pristine Cu(111) compared to a-SiO<sub>2</sub> with a surface OH density of 4.1 per nm², initial uptake of tetraisopropoxohafnium after the inhibitor butanethiol (100 Pa; a layer with a one-molecule gap in each cell wherever it stays), p<sub>precursor</sub> = 10 Pa
functional: transition-state theory on r2SCAN+rVV10 (no better than guessing on published processes)
remark: this method missed its lab check on sticking probabilities; first steps on ideal surfaces, not a film's selectivity; one patch of a glass that a learned potential made; the slab has a lower form; this approach missed its lab check on selectivity; uptake on Cu(111) may be too high
orders of magnitude by which uptake on Cu(111) is faster than on SiO<sub>2</sub> at 150 °C: -21.5
orders of magnitude by which uptake on Cu(111) is faster than on SiO<sub>2</sub> at 250 °C: -18.9